DFT results

H-terminated Ge(100)-(2×1) (one H per dimer atom), etch step (*Ge)2(*GeH)GeH + HBr(g) → (*Ge)2(*GeH)GeBr + H2(g) (HBr replacing H), 1.28 nm² cell; r2SCAN+rVV10; d(Ge–Br) of the new bond in the product: 2.35 angstrom